Computed values

According to HSE06, H interstitial near the amorphous ZrO2/amorphous Al2O3 interface (5.8 Å into the amorphous ZrO2 from interface 2, bonded to 1 O at charge +1, bonded to 2 Zr at charge -1, Fermi level at the VBM of amorphous ZrO2, against H2 molecules) (remark: one site in one model; the H stays a proton, with its electrons on the stack's own atoms; not checked against measurements) has a formation energy of the 0 charge state of 1.40 eV.
According to r2SCAN+rVV10, the band of the Hf-N stretch of NH2 bonded to Hf (mixed with the rock of CH3 bonded to N; 2 modes per cell) at the reacting site before the step N-Hf(NH2)(NMe2)2* + NH3 → N-Hf(NH2)2(NMe2)* + HNMe2 (earlier: Hf(NMe2)4 binds at N-H and loses NMe2 as HNMe2, then NH3 replaces the grafted group's NMe2 with NH2, releasing HNMe2) on β-Si3N4(0001) with 6.0 NH2 and 6.0 NH per nm² (1.5 nm² cell) (remark: such values missed their lab check in r2SCAN+rVV10; less sure, as it couples to atoms that were held) has an intensity-weighted band centre (harmonic) of 522 cm⁻¹ and a harmonic frequency ω of the deuterated analog (D for H) of 470 cm⁻¹.
At the LAK on r2SCAN geometries level, an O atom (bonded to 1 Ga and 2 Zn; 3.54 Å from the defect) at interstitial H (charge -1; as a hydroxyl; nearest metals Zn at 2.5 Å, Ga at 2.5 Å, Zn at 2.6 Å, Ga at 2.7 Å and Zn at 2.8 Å) in amorphous Ga-Zn oxide (Ga:Zn = 1:2) (remark: such values missed their lab check; a learned potential made the glass; it may ionize in a larger cell; metals trap two of the electrons, and in HSE06 such forms are almost never as stable as charge +1; the sign means little, as η is near 1) shows an oxygen-17 quadrupolar coupling C_Q of -4.08 MHz.
At the PBE0-D3(BJ)/SMD//B3LYP-D4 level, the NH3-assisted hydrolysis of the Si-H bond of Si(OSiH3)(SiH3)2-H in aqueous solution (cluster model of silicon's native oxide) (3 further explicit waters, etchant at 1 mol/L, associative path) (remark: this method missed its lab check) shows a reactant-complex free energy at 25 °C, referenced to the free reactants of 28.6 kJ/mol, a relative Gibbs energy of TS1 (Si-O bond forming and H transfer, 25 °C, separated reactants taken as zero) of 44.1 kJ/mol, a G_rel of the intermediate (adduct, 25 °C, separated reactants as reference) of 38.6 kJ/mol, a Gibbs free energy of TS2 (Si–H bond cleavage with H transfer) relative to the separated reactants at 25 °C of 56.6 kJ/mol and a Gibbs energy ΔG of the post-reactive complex relative to the reactants at infinite separation (25 °C) of -57.3 kJ/mol.
According to r2SCAN+rVV10, the reaction Ge-O + HBr → Ge-Br + H-O of one molecule with one Ge-O bond in a-GeO2 (at one 1.74 Å bond picked for a low transition state, with the attacked Ge bonded to 4 O, and the leaving O to 2 Ge at an angle of 131° to the bond, at the transition state) (remark: a learned potential made the glass; the attacked bond doesn't fully break; a higher saddle may lie on the way) has a partial charge of the attacked germanium from Bader analysis of 2.49 e, an AIM charge on the departing oxygen atom of -1.26 e, a q_Bader(Br of the molecule) of -0.50 e and a partial charge (Bader) on the transferred H of 0.49 e.
According to rev-vdW-DF2//r2SCAN+rVV10, the etch reaction 1/2 Al2O3(s) + 3 HCl(g) + DME(g) → AlCl3(DME)(g) + 1.5 H2O(g) (DME = 1,2-dimethoxyethane) of Al2O3 bulk phase (R-3c) (remark: only r2SCAN+rVV10 has a lab check's verdict) has an overall reaction energy per atom removed of 0.06 eV.
At the BEEF-vdW on rev-vdW-DF2 geometries level, an ordered monolayer of the alcohol C10H5F17O (R-OH → RO* + H*, R = 1H,1H,2H,2H-perfluorodecyl, H* on a surface anion) on bare wurtzite ZnO(10-10) (2.98 molecules per nm², 1 per cell) (remark: this kind of calculation missed its lab check; such changes were mostly too negative; protons moved, so the layer isn't quite the equation's product) shows a work function change upon coating (vacuum level shift, no band bending) of 0.15 eV.
At the r²SCAN level, Ag migration by the interstitial mechanism in rutile SnO2 (P42/mnm) (path: the lowest for long-range travel along one line, charge +1) (remark: not checked against measurements) shows a diffusion barrier of 0.12 eV, a pressure derivative of the migration barrier, dE_m/dP of 1.3 Å3, a slope of migration energy vs. tensile biaxial strain in the (001) plane of -29 meV/%, a lower limit over orientations of the slope of hopping barrier versus tensile strain, uniaxial loading along [100] of -14 meV/% and a maximum strain derivative of the migration barrier over orientations, uniaxial stress along [100] (tensile strain positive) of 3 meV/%.
According to HSE06-D3(BJ)//r2SCAN+rVV10, the reaction O-Ta(NMe2)4* + OH → O-Ta(NMe2)3(OH)* + NMe2 (ligand's substitution by a radical; following O-H* + Ta(NMe2)5 → O-Ta(NMe2)4* + HNMe2; the grafted Ta is bonded to one O of the surface) on α-cristobalite SiO2(101) with 4.9 single silanols per nm² (1.63 nm² cell) (remark: not checked against measurements; a lower path may exist; an electron probably moves on adsorption; the saddle may be that of another motion; the surface has already gained unpaired spins) has an activation energy from the adsorbed state of 0.88 eV and an energetic span of the reaction path, desorption included (largest rise from any state to a later one) of 0.92 eV.
At the r²SCAN level, ZB Zn0.67Mg0.33O:Na (Na on 8.33% of cation sites, compensating V_O on 4.17% of O sites) (stress-free, one quasi-random Zn28Mg16Na4O46 cell) (remark: not checked against measurements) shows a relative energy with respect to the wurtzite phase of 40.0 meV per formula unit.
At the HSE06 level, tin replacing gallium next to cadmium replacing gallium (SnGa–CdGa) in wurtzite GaN (charge +1, spin 1/2, about Cs symmetry, nucleus: Ga with 4 N at 1.93 to 1.95 Å, 1.95 Å from the atom with the most spin, mean of 2 alike) (remark: the isotropic part lacks core polarization) shows an isotropic hyperfine parameter a(⁶⁹Ga) of -88.6 MHz and a ⁶⁹Ga anisotropic hyperfine parameter b (A∥ = a + 2b) of 1.39 MHz.
At the PBEsol on HSE06 geometries level, a ruthenium substitutional (RuC) in cubic diamond (C) (charge -1, spin 1/2, about C3v symmetry) shows a total net spin on carbon atoms of 0.77 electrons and a total net spin on ruthenium atoms of 0.24 electrons.
At the DD-PBE0 on r2SCAN geometries level, zinc interstitial in amorphous ZrSiO4 (charge +2, mean over cells) (remark: not checked against measurements; a learned potential made the glass) shows a barrier to diffuse 10 Å from its lowest-energy site of 1.87 eV.
At the LAK on r2SCAN geometries level, a Ga atom (bonded to 4 O; 2.83 Å from the defect) at an O vacancy holding one H (charge +1; as H on metal; the missing O was bonded to 3 In; nearest metals In at 2.2 Å, In at 2.5 Å, In at 2.6 Å, In at 2.8 Å and Ga at 3.0 Å) in amorphous indium-gallium oxide (3:1 In:Ga) (remark: such values missed their lab check; a learned potential made the glass) shows a ⁷¹Ga quadrupole coupling C_Q (eQV_zz/h) of -8.0 MHz.
At the binary-encounter-Bethe (BEB) theory on G0W0 levels//ωB97X-D3(BJ) level, gaseous SiCl(NH2) (name: amidochlorosilicon) (remark: this method missed its lab check) shows a maximum of the total ionization cross section σ_ion(E) for electron collisions of 9.73 Å².
According to ωB97X-D3(BJ), the gas-phase protolysis Pt(CH3O)(CH3)2Cp + CH3OH → Pt(CH3O)2(CH3)Cp + CH4 has a length of the new platinum–oxygen bond in the first reaction product of 1.98 Å, a Mayer bond order of the new Pt-O bond in the first product of 0.73, a Hirshfeld charge q(Pt) in the first product of 0.60 e, a H–C internuclear separation for the new bond in the second-listed product of 1.10 Å and a BO_Mayer(H–C) of the new bond in product 2 of 1.00.